{"compound": "monoclinic Ni3Fe7", "space_group": "C2/m, No. 12", "system": "uniaxial strain ∥ [001]: +1%", "method": "MACE-MPA-0 (machine-learned potential)", "strain energy [meV atom⁻¹]": 0.391, "tension-positive uniaxial stress [GPa]": 1.032}
{"compound": "Zr2Co3Ni", "space_group": "R-3m", "system": "-0.75% biaxial strain in the (10-10) plane", "method": "PET-OMAD-S (machine-learned potential)", "strain energy [meV atom⁻¹]": 1.494, "⟨σ_∥⟩ (tension positive) [GPa]": -2.479}
{"compound": "SrTaNO2", "space_group": "Pmc21", "system": "+2% uniaxial strain along [010]", "method": "PET-MAD-S 1.6 (machine-learned potential)", "strain energy [meV atom⁻¹]": 2.541, "tension-positive uniaxial stress [GPa]": 3.008}
{"compound": "TaRu2In", "space_group": "Fm-3m", "system": "+4.5% shear strain between [110] and [001]", "method": "LDA", "strain energy [meV atom⁻¹]": 12.23, "shear stress [GPa]": 5.758}